{"compound": "Ti7C", "space_group": "P-3m1, No. 164", "method": "r²SCAN", "mass density [g/cm³]": 4.53, "atomization energy per atom [eV/atom]": 5.28, "DOS(E_F) [per eV per atom]": 0.952}
{"compound": "K4Cd6As5", "space_group": "I4/mmm", "method": "r²SCAN", "ΔH_f [eV/atom]": -0.43}
{"compound": "Fe3Pd", "space_group": "Fm-3m, No. 225", "method": "GGA-PBE", "mass density [g/cm³]": 8.74, "energy above the lowest-energy combination of other phases [meV/atom]": 118, "atomization energy per atom [eV/atom]": 4.53, "DOS(E_F) [per eV per atom]": 0.91}
{"compound": "gallium(II) sulfide", "space_group": "C2/m, No. 12", "method": "HSE", "theoretical bandgap energy [eV]": 2.70, "expt.": "GaS (P63/mmc): band gap 2.5 eV"}
{"compound": "cubic CdO2", "space_group": "Pa-3", "method": "an optimally tuned hybrid with spin-orbit coupling", "theoretical bandgap energy [eV]": 3.84}
{"compound": "Ce3GeO8", "space_group": "I-42m, No. 121", "method": "r2SCAN, of the electrons alone, at long wavelengths", "refractive index": 2.533, "double refraction": 0.022}
{"compound": "LiCaTl", "space_group": "P-6m2, No. 187", "method": "r²SCAN", "magnetization M [μ_B/atom]": 0.00}
{"compound": "ScNi4As2", "space_group": "P4_2/mnm, No. 136", "method": "GGA-PBE", "mean atomic volume [Å^3/atom]": 13.5}
{"compound": "KSrCu2P2", "space_group": "P-3m1, No. 164", "method": "r²SCAN", "mean atomic volume [Å^3/atom]": 21.7}
{"compound": "BaNb6O16", "space_group": "Amm2", "method": "r²SCAN", "ΔH_f [eV/atom]": -2.96}
{"compound": "Li15Cu8Sn6", "space_group": "Fm-3m, No. 225", "method": "r2SCAN, for the best-conducting or the mean polarisation", "remark": "above a zero of ε1 at 2.83 eV that is too damped to count", "energy of the lowest-lying plasmon mode for the most conducting or the mean polarization [eV]": 12.42}
{"compound": "BaMg2RhH8", "space_group": "Pmmm", "system": "wavelength: 633, thickness: 10", "method": "PBEsol, for the best-conducting or the mean polarisation", "energy of the lowest-lying plasmon mode for the most conducting or the mean polarization [eV]": 2.02}
{"compound": "Ru3B", "space_group": "P-6m2, No. 187", "method": "r²SCAN", "mass density [g/cm³]": 11.00, "energy above the lowest-energy combination of other phases [meV/atom]": 86, "atomization energy per atom [eV/atom]": 6.36, "DOS(E_F) [per eV per atom]": 0.77}
{"compound": "YSiTe3", "space_group": "R-3, No. 148", "system": "temperature: 300", "method": "r2SCAN+rVV10", "τ_4ph⁻¹/τ_tot⁻¹ for heat-carrying modes (r2SCAN-BTE, T = 300 K) [%]": 8, "Λ_50 at 300 K (phonon BTE, r2SCAN) [nm]": 56.9}
{"compound": "AgNbMoO6", "space_group": "P2_1, No. 4", "method": "PBE0", "theoretical bandgap energy [eV]": 4.46}
{"compound": "HgCdO2", "space_group": "C2/m", "method": "r2SCAN+D4", "theoretical E_g^dir [eV]": 1.06}